Computed values

formula	space group	system	functional	remark	result
monoclinic CuInSe3Sr	P21/m, No. 11	-	DFT-HSE06	-	computed smallest direct gap 1.109 eV
Mo3VS4Te4	Imm2	neutral Te-on-Mo antisite (3-fold site), 24-atom cell, from the pure elements	rVV10	-	formation energy 4.47 eV
monoclinic Ag2Cr2S6Si	C2/m, No. 12	Br_S defect (3-fold site), site fraction 1/18	WC	not the ground state; doubtful: it includes the strain energy of another functional's geometry	substitution energy 0.04 eV
Mg3Sc3CuGe2	P31m	Pb substituting for Ge, 1 in 6	DFT-PBEsol	-	substitution energy 1.11 eV
trigonal N3Ti2Zr	P-3m1, No. 164	O_N defect (site 2 of 4), site fraction 1/24	DFT-HSE06	-	density of states within about 0.4 eV of the Fermi level 0.296 states/eV per atom
orthorhombic CaYZn4(100) surface	Immm, No. 71	slab thickness = 4.4 Å	DFT (LDA)	doubtful: it includes the strain energy of another functional's geometry	surface energy 1.12 J/m²
tetragonal IrRh2Ta3	P4/mmm, No. 123	-	PET-MAD-S 1.6 (machine-learned potential)	without LO-TO splitting	highest zone-center phonon 179 cm⁻¹
V3W3Cr2	Immm	(010) surface, 4.3 Å film	GAM	-	density of states within about 0.2 eV of the Fermi level 1.513 states/eV per atom
hexagonal Hf6MnSn2	P-62m, No. 189	-	DFT-r2SCAN	-	density of states within about 0.4 eV of the Fermi level 0.808 states/eV per atom
Fr2Ni3Te4	Fmmm	(110) surface, 8.6 Å film	PET-MAD-S 1.6 (machine-learned potential)	-	surface energy 0.54 J/m²
tetragonal Al5HfIr	P4/mmm, No. 123	Nb_Hf defect, site fraction 1/4	DFT-r2SCAN	-	substitution energy 0.63 eV
tetragonal ScSnSr(100) surface	P4/nmm, No. 129	slab thickness = 9.5 Å	DFT (LDA)	doubtful: it includes the strain energy of another functional's geometry	surface energy 0.92 J/m²
tetragonal tungsten digermanide	I4/mmm, No. 139	Pd_W defect, site fraction 1/9	DFT-r2SCAN	-	density of states within about 0.4 eV of the Fermi level 0.237 states/eV per atom
monoclinic ordered In0.25Ga0.75Te0.25Se0.75	Cm, No. 8	two-dimensional crystal, number of layers: 2	r2SCAN+D4	doubtful	ionization energy 5.53 eV
trigonal F6FeLiRa	P312, No. 149	neutral Cu_i defect, periodic cell with 27 atoms	DSH	-	computed gap between filled and empty levels 0.000 eV; net spin moment of the cell 14 μB; largest spin moment on one atom 4.240 μB
Li2UBr6	C2/m	(110) surface, 11.3 Å film	HISS	doubtful: it includes the strain energy of another functional's geometry	surface energy 0.01 J/m²